Calculated properties

When ordered CdSe₀.₃₇₅Te₀.₆₂₅ (space group Pm) (Pm order with 46% unlike pairs) is calculated with hybrid DFT (HSE06), the calculated band-gap energy is 1.15 eV.
We ran DFT-PBE on hcp thulium (-1.5% biaxial strain in the (0001) plane) and found that its magnetic moment is 1.15 μB/atom. In experiments on unstrained Tm (P63/mmc), the saturation moment per atom is 7.14 μB (extrapolated to 0 K).
When TiIr3O8 (space group P2/m) (+3% uniaxial strain along [001], other dimensions held) is calculated with vdW-DF2, the density of states within about 0.4 eV of the Fermi energy is 0.472 states/eV per atom, the energy difference ΔE with respect to the unstrained lattice is 8.286 meV atom⁻¹ and the uniaxial stress (tension positive) is 7.586 GPa.
When BCFe (space group P6₃mc) is calculated with DFT-PBE, the V/N is 8.0 Å³/atom.
We ran DFT-PBE on ordered SrZr₀.₅Ti₀.₅O₃ (space group I4/m) (+1.5% biaxial strain in the (110) plane) (remark: doubtful) and found that its harmonic average of the effective mass of holes over crystal directions is 2.135 m0.
We ran hybrid DFT (HSE06) on indium gallium aluminum arsenide (In₄GaAlAs₆) (space group P3m1) (+2.4% biaxial strain in the (0001) plane) and found that its calculated smallest direct gap is 0.600 eV.
We ran DFT-PBE on PbSi3C2Ge2 (space group Pm) (+2% uniaxial strain along [001], other dimensions held) and found that its calculated band-gap energy is 0.00 eV.
We ran SevenNet-0 (machine-learned potential) on Sr2NiTeO6 (space group P4/mbm) and found that its ω_max(Γ) of the simulation cell is 652.2 cm^-1 and its energy relative to the I4/m ordering is 139.6 meV atom⁻¹.
We ran DFT-PBEsol on ordered LiFeP₀.₅As₀.₅ (space group P4mm) (+1% biaxial strain in the (110) plane) and found that its strain perpendicular to the (110) plane is -0.363 %.
We ran DFT-PBEsol on lithium silver oxide (LiAg₃O₂) (space group Ibam) (+3.38% shear strain between [010] and [001]) and found that its electron effective mass is 1.73 m0.
When ordered Sc₀.₅Ga₀.₅N (space group P4/mmm) (+3% biaxial strain in the (001) plane) is calculated with DFT-PBE, the cell parameter a is 3.209 Å, the unit-cell parameter c is 4.338 Å, the ρ is 5.303 g/cc, the ⟨d_NN⟩ is 2.169 Å, the minimum first-shell coordination distance d_min of Sc is 2.169 Å and the largest Sc–ligand distance in the first coordination shell is 2.269 Å.
When cubic tin monotelluride (+2% biaxial strain in the (001) plane, other dimensions held) is calculated with DFT-PBEsol, the softest optical mode frequency at q = 0 (negative if unstable) is -31.87 cm^-1.